First-principles data

Task: estimate the DFT-PBE result for GaCrO3 [R3c].
Answer: largest atomic magnetic moment 2.42 μ_B, magnetization 0.70 T and min(E$_{non}$-FM) − E$_{FM}$ 8 meV per magnetic atom

Task: estimate the DFT (r2SCAN) result for Fe5NiAs6 [Cm].
Answer: largest atomic magnetic moment 2.67 μ_B, magnetization 0.18 T, spin polarization ratio at the Fermi energy (absolute value) 15 % and min(E$_{non}$-FM) − E$_{FM}$ -77.5 meV per magnetic atom